First-principles data

* BeMg3SeTeS2 (Cm), -1.6% uniaxial deformation along [010]: PBEsol wavenumber of the lowest-lying optical phonon at the Brillouin zone centre (negative if imaginary) 58.15 cm^-1, average high-frequency dielectric constant 5.111, static refractive index n(0) averaged over directions 2.261
* Y2In (P6_3/mmc), -1.2% uniaxial deformation along [1-100]: r2SCAN wavenumber of the lowest-lying optical phonon at the Brillouin zone centre (negative if imaginary) 67.67 cm^-1
* Ba2CrO4 (I4/mmm), on the lattice of Ba2MoO4: AM05 DOS near E_F (about ±0.2 eV) 0.541 states/eV per atom, spin polarisation near the Fermi level 99.44 %, highest spin moment of any atom 1.860 μB
* La3Zn2 (I4/mmm): MACE-MPA-0 (machine-learned potential) mean atomic volume 29 Å^3/atom
* Sn3GeSi6 (R3m): r2SCAN mean atomic volume 25 Å^3/atom
* ScRuCo2C (P4/mmm), biaxial ε_∥ = +1%, (001) plane: HSE06 (remark: doubtful) strain energy 2.809 meV atom⁻¹, average in-plane stress (σ_xx + σ_yy)/2 (tensile > 0) 3.656 GPa
* chalcopyrite lithium gallium ditelluride: PET-OMAD-S (machine-learned potential) Voigt–Reuss–Hill shear modulus 11.51 GPa, polycrystalline Young's modulus (Hill) 30.35 GPa, elastic stiffness constant C11 36.96 GPa, elastic stiffness constant C12 19.08 GPa, elastic stiffness constant C13 25.20 GPa, elastic stiffness constant C33 40.11 GPa
* Cd3Zn2S4Te (R3m): r2SCAN mean atomic volume 25 Å^3/atom